Calculated properties

Task: estimate the DFT-HSE06 result for Ge6SnSSe6 (R3m).
Answer: theoretical smallest direct gap 0.735 eV

Q: What does DFT-HSE06 give for intermetallic Ta6CrMo5 (Immm) ((010) biaxial strain, ε = +1.5%)?
A: The density of states N(E) averaged over approximately EF ± 0.4 eV is 0.682 states/eV per atom, the energy difference ΔE with respect to the unstrained lattice is 8.929 meV per atom and the mean in-plane stress (negative in compression) is 5.851 GPa.

Q: What does MACE-MPA-0 (machine-learned potential) give for KLaSn2O6 (potassium lanthanum tin oxide) (P4/mmm)?
A: The K0 is 148 GPa.

Task: estimate the MACE-MPA-0 (machine-learned potential) result for ordered Mg0.4Cd0.4Zn0.2S (R3m).
Answer: elastic stiffness constant C44 28.10 GPa, Poisson's ratio (Voigt–Reuss–Hill average) 0.343, polycrystalline longitudinal sound velocity 4.891 km/s, vt (polycrystal) 2.390 km/s and elastic Debye temperature θD 300.5 K